Simulation summary

| Formula | Space group | Functional | ΔE_f [eV atom⁻¹] |
|---|---|---|---|
| Ag2 Ir1 Ni1 | #139 | PET-OMat-S (machine-learned potential) | 0.45 |
| Be1 Cd1 Mg4 S6 | #10 | HSE06 | -1.21 |